DFT results

Ni(CH2CHCH2)Cp adsorbed on Si-terminated NiSi2(111) precovered with 5.2 CH3 per nm², 1.15 nm² cell
functional: RPBE//rev-vdW-DF2
remark: the same calculation in rev-vdW-DF2 missed its lab check on clean surfaces
formation energy (against Ni(CH2CHCH2)Cp(g)): 1.38 eV
change in adsorption energy from the clean surface (positive if weaker): 1.82 eV

α-cristobalite SiO₂(101) surface with 4.9 single silanol groups/nm², reaction O-Ta(OEt)4* + H2O → O-Ta(OH)(OEt)3* + EtOH (co-reactant's ligand exchange; following O-H* + Ta(OEt)5 → O-Ta(OEt)4* + EtOH; the grafted Ta is bonded to one O and one OH of the surface), 1.63 nm² cell
functional: rev-vdW-DF2//r²SCAN+rVV10
remark: r2SCAN+rVV10 missed its lab check on barriers; the path ends above the lowest product, and the step's own rise may be far lower
overall barrier (largest rise from any state to a later one, desorption included): 1.44 eV

IrCl₃* ⟶ IrCl₂* + Cl* on a 8.3 nm⁻² I-precovered, Si-terminated IrSi(011) surface (b < a < c), 1.57 nm² cell
functional: harmonic transition-state theory on RPBE//rev-vdW-DF2
remark: the layer rearranges into a higher form than its reference, and a lower one may exist; any barrier to entering the layer is left out; only an estimate, as no saddle converged; may be too fast, as any rise to the separated fragments isn't counted
log10 of the reaction probability per collision from the gas (300 °C, if the layer doesn't block it): -8.7

Ru(10-10) with 1.1 O per nm² on its terrace, etch step *Ru + *O → RuO(g) (the Ru is an adatom, and takes O from the terrace), 0.92 nm² cell
functional: r²SCAN+rVV10
remark: a structure isn't fully relaxed; its electronic state is in doubt; r2SCAN+rVV10's magnetism here may be an artefact
Bader charge of the reacting O atom at the transition state: -0.95 e

4H-carborundum, defect pair of vanadium at the silicon position and gallium at the silicon position, 4H polytype, charge -1, spin 1/2, on the hexagonal site of Si and the quasi-cubic site of Si, about Cs symmetry, nucleus: V with 4 C at 1.92 to 1.98 Å, part of the defect and with the most spin
functional: PBEsol on HSE06 geometries
remark: not checked against measurements
quadrupole coupling eQVzz/h of ⁵¹V: -4.33 MHz

adsorbate-free ZrN(100), etch step XeF2(g) → 2 F (each on 1 Zr) + Xe (near the surface, with no covalent bond to it) (XeF2 breaking its Xe-F bond), 1.36 nm² cell
functional: RPBE//r²SCAN+rVV10
remark: not checked against measurements; its electronic state is in doubt
reaction energy (from the separated reactants to the product): -8.09 eV

hydroxylated monoclinic HfO2(001), with 7.6 bridging OH per nm², O atom (in C9H21O3Ti; bonded to C and Ti, and to Hf of the surface) of the adsorbed product of the step O-H* + Ti(OiPr)4 → O-Ti(OiPr)3* + iPrOH, coverage 0.95 per nm²
functional: r²SCAN on r²SCAN+rVV10 geometries
remark: the product may have lower forms
Bader charge of O (ground state): -1.21 e
Bader charge of O (with the core hole, counting its charge): -0.73 e
adsorbate's gain of Bader electrons with the core hole (which overstates the charge transfer): 0.22

F-43m ZnTe containing 5.6×10²⁰ cm⁻³ of Br_Te defects (3.12% of Te sites), periodic array of neutral dopants, at the undoped r2SCAN+rVV10 lattice, no spin-orbit coupling
functional: r²SCAN
remark: the same calculation in HSE06 missed its lab check; the sampled k-points may miss some valleys
optical effective mass of the electrons: 0.255 m_e
unscreened plasma energy: 1.73 eV